Relaxed structures from a DFT study of an O vacancy near the interface of orthorhombic HfO2(100) on amorphous SiO2

They can include metastable forms and reference structures, such as a clean host or a free molecule. Learned potentials proposed many of the starting structures, and made any amorphous part.

A periodic cell (Hf50O173Si37), relaxed in HSE06:
260
Lattice="11.2608 0 0 0.0512 11.2991 0 0 0 25.829" pbc="T T T"
O 9.645 7.977 0.007
O 11.165 10.237 0.048
O 6.696 1.097 0.145
O 2.871 6.021 0.156
O 4.94 7.644 0.216
O 9.265 1.919 0.293
O 0.339 6.765 0.325
O 7.236 8.857 0.267
O 4.812 4.128 0.443
O 2.457 10.922 0.391
Hf 2.45 1.827 0.999
Hf 9.071 4.119 0.952
Hf 1.09 4.952 0.951
Hf 3.546 9.293 1.079
Hf 11.248 8.576 1.188
Hf 6.779 10.701 1.24
Hf 4.609 5.876 1.286
Hf 10.416 0.621 1.435
Hf 5.853 2.797 1.366
Hf 8.19 7.382 1.396
O 8.725 10.735 1.752
O 10.863 3.706 1.851
O 6.551 6.179 1.866
O 1.85 8.436 1.891
O 7.674 3.32 2.426
O 2.014 3.374 2.427
O 5.31 10.05 2.396
O 0.934 1.092 2.461
O 9.882 7.908 2.548
O 3.199 5.557 2.647
O 8.853 5.596 2.57
O 4.145 7.873 2.637
O 6.388 1.058 2.708
O 10.974 10.196 2.666
O 0.717 6.121 2.94
O 5.298 3.997 3.03
O 7.475 8.622 2.988
O 3.002 10.704 3.001
O 9.76 1.626 3.114
Hf 4.564 0.517 3.586
Hf 0.248 2.837 3.61
Hf 7.036 5.098 3.635
Hf 2.408 7.29 3.605
Hf 9.221 9.66 3.701
Hf 7.9 1.814 4.008
Hf 3.424 4.038 3.991
Hf 10.262 6.282 4.009
Hf 5.628 8.556 3.956
Hf 1.243 10.837 3.974
O 3.476 1.954 4.453
O 10.299 4.228 4.52
O 5.8 6.498 4.472
O 1.243 8.752 4.493
O 8.042 11.06 4.504
O 0.499 1.284 5.02
O 7.266 3.563 5.049
O 9.527 8.077 5.04
O 5.038 10.316 5.007
O 2.738 5.797 5.099
O 1.669 3.53 5.205
O 8.433 5.808 5.194
O 3.92 8.047 5.233
O 10.662 10.341 5.239
O 6.157 1.301 5.308
O 9.115 2.023 5.742
O 4.646 4.242 5.708
O 0.172 6.515 5.716
O 6.918 8.795 5.671
O 2.447 11.044 5.705
Hf 0.065 8.6 6.247
Hf 2.283 1.791 6.264
Hf 9.061 4.072 6.276
Hf 4.546 6.314 6.253
Hf 6.813 10.854 6.258
Hf 10.309 0.631 6.595
Hf 5.827 2.869 6.649
Hf 1.353 5.11 6.637
Hf 8.077 7.399 6.577
Hf 3.629 9.637 6.594
O 6.39 6.204 7.099
O 1.904 8.523 7.121
O 4.103 1.737 7.174
O 10.89 3.957 7.157
O 8.629 10.788 7.151
O 0.82 1.133 7.578
O 9.855 7.931 7.62
O 5.384 10.204 7.629
O 7.602 3.427 7.7
O 3.136 5.641 7.669
O 8.739 5.665 7.809
O 4.255 7.944 7.831
O 10.987 10.175 7.792
O 6.488 1.156 7.944
O 1.976 3.377 7.905
O 0.761 6.237 8.33
O 7.493 8.529 8.318
O 9.732 1.74 8.408
O 5.232 3.943 8.41
O 3.06 10.779 8.353
Hf 2.491 7.398 8.85
Hf 4.713 0.636 8.927
Hf 0.176 2.871 8.921
Hf 6.915 5.196 8.884
Hf 9.184 9.699 8.851
Hf 1.212 10.781 9.127
Hf 10.166 6.395 9.159
Hf 7.892 1.916 9.325
Hf 3.408 4.019 9.327
Hf 5.673 8.669 9.268
O 1.204 8.73 9.637
O 5.672 6.576 9.668
O 10.271 4.33 9.807
O 8.235 11.215 9.935
O 3.511 1.95 9.965
O 0.624 1.218 10.084
O 2.718 5.813 10.23
O 9.558 8.137 10.207
O 5.138 10.432 10.221
O 10.661 10.34 10.326
O 7.269 3.702 10.383
O 8.376 5.95 10.367
O 3.866 8.166 10.504
O 6.154 1.451 10.591
O 1.594 3.529 10.595
O 6.968 8.92 10.937
O 4.629 4.289 11.03
O 11.259 6.541 10.992
O 9.104 2.2 11.126
O 2.252 10.814 11.092
Hf 4.441 6.38 11.411
Hf 0.119 8.634 11.408
Hf 2.16 1.548 11.483
Hf 9.004 4.26 11.466
Hf 9.942 0.41 11.646
Hf 6.703 10.926 11.635
Hf 1.227 5.254 11.825
Hf 8.2 7.535 11.812
Hf 5.888 3.041 12.079
O 6.358 6.336 12.131
O 1.81 8.211 12.27
Hf 3.334 9.468 12.276
O 10.812 3.979 12.487
O 0.279 1.479 12.585
O 8.432 11.047 12.555
O 3.004 5.791 12.8
O 3.46 1.003 12.927
O 9.865 8.159 12.854
O 10.957 10.287 12.898
O 8.758 5.787 12.951
O 5.16 10.357 13.041
O 6.075 1.261 13.092
O 4.603 7.715 13.132
O 1.893 3.271 13.234
O 7.454 3.79 13.191
Si 0.281 2.867 13.387
Si 6.083 7.202 13.541
O 7.27 8.242 13.516
O 4.533 3.409 13.556
Si 4.776 0.511 13.743
O 0.801 5.832 13.747
Si 10.313 9.257 13.986
Si 7.8 5.138 14.111
O 2.72 9.842 14.149
Si 2.278 6.107 14.289
Si 3.16 3.498 14.353
O 6.464 5.985 14.586
O 11 2.678 14.845
O 0.322 8.706 14.802
O 2.888 4.873 15.144
O 9.188 9.594 15.098
O 2.547 7.42 15.162
Si 1.893 8.906 15.15
O 4.751 0.672 15.371
O 2.848 2.34 15.445
O 8.686 4.98 15.448
O 0.388 0.3 15.963
Si 11.033 1.767 16.176
Si 4.088 1.821 16.336
O 9.492 7.348 16.418
O 5.033 3.146 16.505
O 9.483 1.568 16.581
Si 9.201 8.937 16.593
Si 9.387 5.764 16.69
O 1.819 9.513 16.671
O 10.783 5.015 17.032
Si 0.589 10.457 17.127
O 0.556 2.634 17.289
O 7.468 3.073 17.281
O 7.778 9.147 17.393
O 10.44 9.66 17.367
Si 6.01 3.58 17.715
O 3.666 1.389 17.847
Si 8.666 2.171 17.83
Si 11.052 3.811 18.094
O 6.066 5.153 18.119
O 8.6 5.559 18.069
O 0.919 11.283 18.484
O 8.038 0.957 18.672
O 9.7 3.1 18.672
Si 7.073 8.904 18.859
O 5.537 2.75 19.015
Si 7.311 5.801 18.969
O 5.461 9.051 19.152
Si 4.237 1.845 19.314
O 0.674 4.314 19.321
O 7.298 7.371 19.256
O 1.3 6.873 19.675
O 7.797 9.926 19.88
Si 8.438 0.077 19.958
Si 0.352 10.921 19.952
O 10.065 11.243 20.044
O 4.697 0.537 20.113
O 0.561 9.342 20.057
O 3.288 2.65 20.372
O 7.449 5.064 20.391
Si 1.165 5.413 20.362
O 3.091 8.708 20.393
Si 1.56 8.209 20.554
Si 4.697 8.775 20.577
O 2.618 5.067 20.939
O 1.011 0.444 21.132
O 5.076 4.346 21.191
O 7.992 0.876 21.262
O 5.199 7.426 21.321
Si 3.57 3.881 21.424
O 0.173 5.513 21.642
Si 4.694 0.173 21.693
Si 6.577 4.615 21.669
O 5.082 9.907 21.673
O 1.075 7.922 22.076
O 7.232 3.262 22.231
O 3.278 0.415 22.371
Si 7.242 1.67 22.409
O 5.749 1.072 22.517
Si 1.709 0.65 22.557
O 6.492 5.761 22.813
Si 0.451 6.609 22.809
Si 5.464 7.015 22.867
O 3.404 3.638 23.024
O 1.433 2.117 23.178
O 4.083 6.694 23.625
O 10.355 6.756 23.664
O 6.177 8.208 23.724
O 1.241 10.88 23.668
O 8.081 1.415 23.772
O 1.613 6.207 23.839
Si 2.553 2.834 24.151
Si 2.82 6.955 24.638
O 3.364 1.745 25.014
O 2.654 8.479 25.142
Si 5.87 8.674 25.221
Si 7.893 1.939 25.26
Si 10.149 6.43 25.253
Si 1.151 11.079 25.251
O 1.898 3.567 25.496
O 10.638 4.782 25.508
O 7.404 3.434 25.617
O 5.196 10.097 25.601
O 0.609 1.243 25.783
O 8.605 5.889 25.801

A periodic cell (Hf50O173Si37), relaxed in HSE06:
260
Lattice="11.2608 0 0 0.0512 11.2991 0 0 0 25.829" pbc="T T T"
O 0.634 1.121 0.003
O 2.947 6.002 0.056
O 9.709 7.927 0.088
O 6.696 1.079 0.205
O 5.051 7.591 0.158
O 7.315 8.896 0.182
O 11.228 10.088 0.195
O 9.283 1.922 0.3
O 0.419 6.719 0.266
O 2.53 10.787 0.329
O 4.907 4.192 0.365
Hf 1.171 4.863 0.773
Hf 9.054 4.153 0.938
Hf 3.613 9.116 0.857
Hf 2.537 1.444 1.339
Hf 5.807 2.803 1.325
Hf 4.576 5.844 1.324
Hf 6.717 10.646 1.298
Hf 10.37 0.547 1.396
Hf 8.133 7.401 1.355
Hf 11.269 8.387 1.39
O 8.678 10.774 1.782
O 10.889 3.89 1.882
O 6.519 6.243 1.888
O 1.943 8.635 1.907
O 2.022 3.224 2.427
O 7.565 3.381 2.405
O 5.099 10.12 2.366
O 0.73 1.101 2.495
O 2.898 5.553 2.504
O 8.81 5.615 2.568
O 4.166 7.786 2.575
O 9.663 7.967 2.598
O 6.406 1.069 2.735
O 10.92 10.163 2.74
O 2.84 0.012 2.938
O 5.178 4.198 2.942
O 0.558 6.659 2.926
O 7.322 8.838 2.864
O 9.688 1.727 3.068
Hf 0.167 2.881 3.579
Hf 6.988 5.154 3.62
Hf 2.386 7.383 3.589
Hf 4.622 0.658 3.672
Hf 9.143 9.728 3.705
Hf 5.565 8.617 3.926
Hf 7.884 1.88 3.996
Hf 3.344 4.101 3.951
Hf 10.164 6.369 4.03
Hf 1.17 10.925 4.01
O 10.278 4.319 4.523
O 5.785 6.584 4.475
O 1.309 8.89 4.538
O 8.025 11.149 4.543
O 3.553 2.112 4.558
O 0.462 1.351 5.039
O 7.22 3.613 5.029
O 2.708 5.862 5.035
O 4.996 10.362 4.99
O 9.486 8.145 5.06
O 1.612 3.602 5.182
O 8.369 5.871 5.203
O 3.878 8.114 5.208
O 6.108 1.351 5.321
O 10.625 10.406 5.265
O 6.908 8.864 5.623
O 9.099 2.098 5.738
O 4.628 4.339 5.683
O 0.144 6.593 5.708
O 2.454 11.146 5.689
Hf 4.519 6.375 6.231
Hf 2.257 1.879 6.265
Hf 9.024 4.132 6.273
Hf 11.299 8.666 6.251
Hf 6.789 10.906 6.267
Hf 10.274 0.699 6.61
Hf 5.769 2.943 6.639
Hf 1.306 5.176 6.619
Hf 8.032 7.466 6.585
Hf 3.584 9.699 6.588
O 6.35 6.281 7.107
O 1.87 8.594 7.134
O 4.063 1.822 7.213
O 10.853 4.025 7.159
O 8.596 10.856 7.17
O 0.793 1.192 7.582
O 3.088 5.71 7.631
O 9.824 7.989 7.624
O 5.343 10.259 7.615
O 7.556 3.486 7.683
O 8.704 5.724 7.808
O 4.221 8.003 7.824
O 10.955 10.233 7.801
O 6.454 1.211 7.943
O 1.941 3.443 7.899
O 0.728 6.293 8.323
O 7.454 8.6 8.303
O 9.7 1.803 8.41
O 5.194 4.016 8.401
O 3.03 10.836 8.351
Hf 2.463 7.443 8.844
Hf 4.685 0.688 8.927
Hf 0.152 2.922 8.922
Hf 6.885 5.249 8.881
Hf 9.158 9.749 8.856
Hf 1.186 10.83 9.128
Hf 10.136 6.443 9.156
Hf 7.857 1.964 9.32
Hf 3.379 4.058 9.33
Hf 5.636 8.715 9.266
O 1.177 8.776 9.635
O 5.646 6.628 9.672
O 10.246 4.377 9.808
O 8.209 11.265 9.941
O 3.485 1.998 9.978
O 0.601 1.267 10.083
O 2.698 5.853 10.219
O 9.529 8.181 10.205
O 5.112 10.477 10.213
O 10.632 10.386 10.329
O 7.243 3.745 10.371
O 8.348 5.993 10.365
O 3.84 8.21 10.509
O 6.125 1.495 10.589
O 1.566 3.574 10.599
O 6.943 8.958 10.931
O 4.606 4.328 11.029
O 11.235 6.582 10.986
O 9.072 2.24 11.127
O 2.218 10.85 11.094
Hf 4.416 6.419 11.413
Hf 0.096 8.675 11.403
Hf 2.131 1.584 11.491
Hf 8.979 4.297 11.461
Hf 6.678 10.962 11.628
Hf 9.908 0.448 11.652
Hf 1.197 5.295 11.828
Hf 8.173 7.571 11.812
Hf 5.861 3.074 12.079
O 6.335 6.36 12.133
O 1.784 8.24 12.266
Hf 3.302 9.504 12.278
O 10.79 4.012 12.489
O 0.249 1.512 12.581
O 8.402 11.08 12.56
O 2.978 5.817 12.798
O 9.85 8.182 12.847
O 3.43 1.014 12.929
O 8.738 5.818 12.946
O 10.931 10.316 12.899
O 5.14 10.375 13.024
O 6.042 1.286 13.087
O 4.582 7.734 13.141
O 1.873 3.282 13.245
O 7.435 3.817 13.182
Si 0.256 2.897 13.389
Si 6.064 7.222 13.546
O 7.247 8.268 13.514
O 4.51 3.429 13.557
Si 4.751 0.521 13.737
O 0.782 5.851 13.756
Si 10.303 9.272 13.983
Si 7.792 5.158 14.109
O 2.707 9.858 14.158
Si 2.262 6.122 14.294
Si 3.143 3.506 14.365
O 6.463 6.009 14.592
O 10.977 2.689 14.845
O 0.313 8.725 14.798
O 2.872 4.886 15.147
O 9.173 9.581 15.094
O 2.532 7.434 15.168
Si 1.882 8.923 15.162
O 4.725 0.648 15.365
O 8.696 4.966 15.429
O 2.85 2.349 15.461
O 0.399 0.299 15.945
Si 11.048 1.767 16.169
Si 4.077 1.788 16.349
O 9.514 7.323 16.416
O 5.058 3.078 16.538
O 9.511 1.552 16.603
Si 9.205 8.911 16.581
Si 9.405 5.736 16.678
O 1.804 9.524 16.684
O 10.805 5.005 17.038
Si 0.569 10.47 17.129
O 0.593 2.635 17.264
O 7.49 2.976 17.365
O 7.779 9.097 17.369
O 10.426 9.66 17.355
Si 6.024 3.477 17.768
O 3.647 1.331 17.852
Si 8.73 2.12 17.89
O 8.594 5.493 18.032
Si 11.099 3.799 18.096
O 6.061 5.054 18.15
O 0.789 0.032 18.481
O 8.198 0.877 18.75
O 9.761 3.08 18.696
Si 7.107 8.83 18.839
O 5.545 2.617 19.048
Si 7.323 5.722 18.957
O 5.5 8.99 19.123
O 7.322 7.293 19.228
Si 4.222 1.739 19.335
O 0.744 4.277 19.315
O 1.503 6.769 19.698
O 0.723 9.252 19.849
O 7.854 9.822 19.869
Si 0.418 10.819 19.957
Si 8.571 11.251 20.025
O 4.618 0.407 20.132
O 10.132 11.051 20.222
O 3.305 2.553 20.405
O 7.484 4.968 20.366
Si 1.224 5.338 20.401
Si 1.654 8.15 20.52
O 3.186 8.664 20.473
Si 4.795 8.702 20.574
O 2.59 4.902 21.107
O 1.143 0.255 21.154
O 5.101 4.266 21.207
O 8.015 0.723 21.323
O 5.314 7.335 21.268
Si 3.616 3.743 21.496
Si 6.622 4.51 21.648
O 0.138 5.544 21.59
Si 4.728 0.049 21.713
O 5.252 9.819 21.658
O 1.024 7.959 22.006
O 7.289 3.156 22.192
Si 7.26 1.573 22.425
O 3.345 0.136 22.498
O 5.745 1.026 22.495
Si 1.777 0.437 22.618
O 6.59 5.665 22.785
Si 0.432 6.637 22.758
Si 5.566 6.916 22.812
O 3.543 3.398 23.076
O 1.56 1.903 23.239
O 4.169 6.58 23.527
O 1.647 6.208 23.714
O 10.369 6.791 23.66
O 6.262 8.125 23.665
O 1.2 10.714 23.717
O 8.055 1.331 23.814
Si 2.59 2.727 24.226
Si 2.894 6.861 24.499
O 2.774 8.397 24.978
Si 5.963 8.637 25.142
O 1.752 3.72 25.18
Si 10.163 6.425 25.244
O 3.36 1.842 25.338
Si 7.894 1.906 25.289
Si 1.141 10.951 25.302
O 10.575 4.779 25.463
O 5.25 10.045 25.531
O 7.421 3.413 25.591
O 8.567 5.911 25.781

A periodic cell (Hf50O173Si37, charge -1, net moment 1 μB), relaxed in HSE06:
260
Lattice="11.2608 0 0 0.0512 11.2991 0 0 0 25.829" pbc="T T T"
O 0.657 1.122 0.016
O 2.982 5.997 0.037
O 9.738 7.954 0.081
O 6.697 1.179 0.198
O 5.063 7.602 0.157
O 7.319 8.92 0.191
O 11.232 10.095 0.195
O 9.29 1.913 0.31
O 0.448 6.73 0.262
O 2.538 10.767 0.315
O 4.918 4.141 0.393
Hf 1.198 4.881 0.818
Hf 9.058 4.169 0.917
Hf 3.631 9.106 0.866
Hf 4.595 5.822 1.326
Hf 6.683 10.716 1.263
Hf 10.355 0.538 1.402
Hf 2.537 1.409 1.351
Hf 5.704 2.727 1.427
Hf 8.143 7.43 1.351
Hf 11.281 8.393 1.393
O 8.672 10.753 1.771
O 10.9 3.889 1.888
O 6.543 6.272 1.869
O 1.961 8.616 1.9
O 5.106 10.043 2.348
O 7.515 3.353 2.404
O 2.838 5.498 2.445
O 0.719 1.073 2.506
O 1.997 3.174 2.455
O 8.816 5.604 2.569
O 4.17 7.721 2.59
O 9.682 7.954 2.596
O 6.48 0.947 2.738
O 10.916 10.148 2.744
O 0.556 6.637 2.913
O 7.348 8.801 2.914
O 2.888 11.28 2.939
O 5.171 4.388 2.954
O 9.678 1.721 3.071
Hf 4.622 0.674 3.616
Hf 0.157 2.865 3.579
Hf 6.998 5.172 3.603
Hf 2.384 7.337 3.58
Hf 9.127 9.72 3.696
Hf 3.366 4.004 3.897
Hf 5.568 8.613 3.925
Hf 7.869 1.884 3.996
Hf 10.165 6.359 4.023
Hf 1.167 10.907 4.017
O 10.279 4.312 4.532
O 5.835 6.604 4.513
O 1.308 8.86 4.525
O 3.488 2.044 4.605
O 8.063 11.152 4.58
O 0.452 1.336 5.05
O 7.228 3.627 5.032
O 2.738 5.827 5.003
O 5.001 10.365 4.995
O 9.492 8.135 5.059
O 1.606 3.588 5.193
O 8.388 5.87 5.214
O 3.881 8.099 5.212
O 6.115 1.357 5.314
O 10.635 10.388 5.273
O 6.915 8.875 5.644
O 9.098 2.098 5.745
O 4.629 4.303 5.678
O 0.164 6.58 5.699
O 2.418 11.107 5.719
Hf 4.526 6.345 6.202
Hf 0.045 8.651 6.24
Hf 2.249 1.86 6.274
Hf 9.027 4.127 6.269
Hf 6.785 10.906 6.256
Hf 10.265 0.683 6.6
Hf 5.773 2.934 6.635
Hf 1.319 5.156 6.596
Hf 8.029 7.459 6.574
Hf 3.595 9.687 6.577
O 6.35 6.265 7.116
O 1.874 8.578 7.134
O 4.064 1.814 7.23
O 10.856 4.019 7.167
O 8.59 10.85 7.189
O 0.773 1.178 7.596
O 3.09 5.697 7.619
O 9.823 7.978 7.621
O 5.347 10.252 7.626
O 7.557 3.478 7.692
O 8.706 5.714 7.815
O 4.225 7.993 7.83
O 10.955 10.215 7.803
O 6.456 1.202 7.95
O 1.941 3.429 7.909
O 0.731 6.284 8.319
O 7.458 8.581 8.32
O 9.695 1.797 8.419
O 5.197 4.012 8.41
O 3.031 10.828 8.359
Hf 2.463 7.43 8.828
Hf 4.683 0.676 8.924
Hf 0.148 2.912 8.917
Hf 6.887 5.244 8.877
Hf 9.159 9.738 8.851
Hf 10.142 6.435 9.146
Hf 1.182 10.824 9.119
Hf 7.856 1.958 9.317
Hf 3.382 4.048 9.322
Hf 5.636 8.709 9.261
O 1.188 8.769 9.639
O 5.649 6.622 9.681
O 10.251 4.371 9.814
O 3.49 1.99 9.987
O 8.216 11.258 9.956
O 0.602 1.258 10.09
O 2.705 5.843 10.216
O 9.536 8.17 10.208
O 5.115 10.467 10.223
O 10.635 10.376 10.329
O 7.244 3.738 10.379
O 8.352 5.987 10.368
O 3.843 8.202 10.52
O 6.129 1.488 10.597
O 1.568 3.565 10.607
O 6.947 8.953 10.942
O 4.607 4.318 11.036
O 11.245 6.577 10.985
O 9.075 2.236 11.133
O 2.224 10.844 11.099
Hf 4.424 6.41 11.41
Hf 0.102 8.669 11.396
Hf 2.132 1.578 11.488
Hf 8.983 4.291 11.458
Hf 9.905 0.442 11.645
Hf 6.684 10.956 11.63
Hf 1.202 5.287 11.82
Hf 8.178 7.564 11.807
Hf 5.866 3.067 12.074
O 6.343 6.349 12.138
O 1.784 8.241 12.279
Hf 3.308 9.496 12.265
O 10.793 4.009 12.493
O 0.248 1.507 12.586
O 8.406 11.077 12.57
O 2.979 5.814 12.796
O 9.855 8.177 12.848
O 3.429 1.017 12.938
O 8.745 5.811 12.949
O 10.936 10.315 12.896
O 5.139 10.37 13.029
O 6.043 1.282 13.095
O 4.589 7.721 13.148
O 7.439 3.809 13.188
O 1.877 3.278 13.25
Si 0.26 2.893 13.388
Si 6.072 7.212 13.548
O 7.255 8.257 13.521
O 4.518 3.428 13.565
Si 4.749 0.517 13.739
O 0.783 5.848 13.755
Si 10.308 9.271 13.976
Si 7.797 5.151 14.107
O 2.717 9.856 14.158
Si 2.262 6.122 14.289
Si 3.148 3.507 14.364
O 6.471 6.001 14.598
O 10.986 2.692 14.849
O 0.315 8.732 14.804
O 2.875 4.888 15.146
O 9.179 9.582 15.091
O 2.528 7.432 15.171
Si 1.887 8.925 15.157
O 4.723 0.643 15.37
O 8.704 4.961 15.429
O 2.858 2.357 15.471
O 0.409 0.302 15.948
Si 11.062 1.772 16.171
Si 4.083 1.786 16.352
O 9.52 7.322 16.419
O 5.078 3.066 16.543
O 9.527 1.556 16.613
Si 9.214 8.912 16.576
Si 9.412 5.734 16.675
O 1.81 9.527 16.684
O 10.815 5.008 17.039
Si 0.575 10.472 17.13
O 0.608 2.641 17.265
O 7.505 2.967 17.387
O 7.787 9.1 17.364
O 10.432 9.661 17.356
Si 6.036 3.466 17.777
O 3.649 1.338 17.86
Si 8.753 2.118 17.905
O 8.602 5.485 18.029
Si 11.116 3.805 18.098
O 6.069 5.045 18.151
O 0.784 0.042 18.481
O 9.783 3.083 18.706
O 8.233 0.871 18.766
Si 7.122 8.829 18.835
Si 7.332 5.716 18.955
O 5.555 2.609 19.057
O 5.519 9 19.131
O 7.328 7.288 19.211
Si 4.225 1.739 19.345
O 0.767 4.291 19.309
O 1.53 6.779 19.699
O 0.769 9.268 19.846
O 7.885 9.806 19.865
Si 0.441 10.83 19.966
Si 8.593 11.238 20.041
O 4.612 0.4 20.135
O 10.153 11.037 20.249
O 3.318 2.556 20.421
O 7.496 4.967 20.364
Si 1.248 5.347 20.403
Si 1.681 8.157 20.529
O 3.216 8.66 20.492
Si 4.825 8.708 20.588
O 2.617 4.908 21.1
O 1.162 0.279 21.155
O 5.121 4.257 21.221
O 8.015 0.697 21.334
O 5.359 7.343 21.272
Si 3.633 3.746 21.515
O 0.159 5.553 21.586
Si 4.736 0.055 21.721
Si 6.645 4.503 21.654
O 5.279 9.83 21.665
O 1.03 7.969 22.002
O 7.322 3.146 22.173
Si 7.274 1.566 22.435
O 3.353 0.129 22.505
O 5.747 1.047 22.486
Si 1.788 0.452 22.63
O 6.621 5.663 22.783
Si 0.453 6.643 22.762
Si 5.601 6.918 22.82
O 3.55 3.414 23.093
O 1.582 1.916 23.252
O 4.196 6.58 23.513
O 1.681 6.211 23.692
O 10.393 6.797 23.662
O 6.293 8.124 23.672
O 1.194 10.727 23.715
O 8.061 1.316 23.82
Si 2.601 2.744 24.257
Si 2.922 6.863 24.494
O 2.795 8.398 24.961
Si 5.976 8.649 25.146
O 1.761 3.737 25.204
Si 7.914 1.97 25.275
Si 10.186 6.441 25.253
Si 1.146 10.952 25.306
O 3.372 1.848 25.355
O 7.56 3.51 25.467
O 10.587 4.797 25.476
O 5.25 10.059 25.498
O 8.59 5.952 25.784
